Computed values

According to PBEsol, the band of the Si-O stretch of OH bonded to Si (2 modes per cell) at the reacting site after the step O-HfBr3* + NH3 → O-HfBr2(NH2)* + HBr (earlier: HfBr4 binds at O-H and loses Br as HBr) on α-cristobalite SiO2(101) with 4.9 single silanols per nm² (1.6 nm² cell) (remark: another conformer than in r2SCAN+rVV10; the product may have lower forms) has a mean bond distance of the stretching bonds of 1.619 angstrom.